Computed values

compound & symmetry & system & functional & remark & result \\
\hline
Mg$_{8}$Mo$_{5}$Pd$_{7}$ & P4/mmm & wavelength: 633, thickness: 10 & PBEsol, for the best-conducting or the mean polarisation & above a zero of ε1 at 9.35 eV that is too damped to count & lowest plasmon energy ħω_p (highest-conductivity or averaged polarization) 15.02 eV \\
Zr5Pd3H & P63/mcm & - & r²SCAN & - & net magnetization 0.00 μ_B/atom \\
ScSiB$_{3}$O$_{8}$ & P2$_{1}$/c & - & r²SCAN & - & mean atomic volume 8.9 Å^3/atom \\
Ba2SrIn2O6 & I4/mmm & - & DD-r²SCANH with spin-orbit coupling & - & calculated electronic band gap 3.16 eV \\
1T-Lu$_{2}$CCl$_{2}$ & - & - & r²SCAN & - & electronic contribution to the dielectric constant from r2SCAN 6.46 \\
CsClF$_{4}$ & Cmmm & - & HSE & - & mean atomic volume 20.9 Å^3/atom \\
SrCdBiSb & I4/mmm & - & r²SCAN with spin-orbit coupling & - & E$_{inv}$ (r2SCAN, negative for inverted bands) -0.06 eV \\
CdCl$_{2}$ & R$\bar{3}$m & - & r²SCAN+D4 & - & highest Γ-point phonon frequency without LO–TO splitting 230 cm^-1; wavenumber of the most intense Raman band 230 cm^-1; Raman scattering efficiency of the strongest peak above 50 cm⁻¹ 256.0 10⁻⁹ per cm and steradian; Raman efficiency summed over all non-longitudinal modes above 50 cm⁻¹ 379.3 10⁻⁹ per cm and steradian; integrated intensity of the strongest Raman peak relative to the total above 50 cm⁻¹ (LO modes excluded) 67 % \\
NaAuTe & Pmma & - & r²SCAN & - & ε(0) 11.9 \\
Ba$_{2}$ZnAs$_{2}$ & Ibam & - & HSE & - & calculated smallest direct band-gap energy E$_{g}$,dir 1.35 eV \\
Li2Al5F & I-4m2 & - & r²SCAN & - & D$_{calc}$ 2.34 g/cm3; decomposition energy (negative if stable) 84 meV atom⁻¹; cohesive energy of the solid 3.51 eV atom⁻¹; density of states at the Fermi energy 0.20 per eV per atom \\
LaFe$_{2}$P$_{2}$ & I4/mmm & - & r²SCAN, from the Fermi surface & - & mean plasma energy ħω_p 2.03 eV \\
K$_{2}$CoH$_{5}$ & P4/mmm & - & GGA-PBE & - & mean atomic volume 14.5 Å^3/atom \\
SnSeS & P$\bar{3}$m1 & temperature: 300 & r²SCAN+rVV10 & - & lattice thermal conductivity along the most conductive direction at 300 K (dispersion-corrected r2SCAN) 10.9 W/m-K; mean κ$_{lat}$ at 300 K with no phonon–isotope scattering (r2SCAN phonon BTE) 7.63 W/m-K; four-phonon contribution to the total scattering rate of heat-carrying phonons at 300 K (BTE, r2SCAN) 4 %; phonon MFP at 50% of cumulative κ$_{L}$ at 300 K from the Boltzmann transport equation with r2SCAN 41.1 nm \\
BaPtZn$_{4}$ & P$\bar{6}$m2 & - & r²SCAN+rVV10 & - & net magnetization 0.00 μ_B/atom \\
ThPdIn & P$\bar{6}$2m & - & r²SCAN & - & mean atomic volume 23.3 Å^3/atom \\